formula	case	theory	result
AlN	Zr–Si defect pair (ZrAl–SiAl), q = +1, S = 1/2, approximately C1 symmetry	PBEsol on HSE06 geometries	net spin on all the Al atoms 0.20 electrons; net spin on all the N atoms 0.25 electrons; net spin on all the Si atoms 0.01 electrons; net spin on all the Zr atoms 0.54 electrons
sapphire (Al₂O₃)	Cu–Ca defect pair (Cuᵢ–Ca_Al), q = +1, S = 1/2, approximately C1 symmetry	PBEsol on HSE06 geometries	net spin on all the Al atoms 0.00 electrons; net spin on all the Ca atoms 0.00 electrons; net spin on all the Cu atoms 0.56 electrons; net spin on all the O atoms 0.43 electrons